Simulation summary

compound & space group & method & result \\
\hline
WFeSi$_{2}$ & P4/nmm, #129 & r2SCAN meta-GGA & crystal density 9.42 g/cm^3; decomposition energy ΔE$_{d}$ (compound minus competing phases) 183 meV atom⁻¹; energy of cohesion 5.59 eV/atom; DOS at E$_{F}$ 0.44 per eV per atom \\
ScFeGe & P-62m & r2SCAN meta-GGA & shear modulus G 74 GPa; Young's modulus 181 GPa \\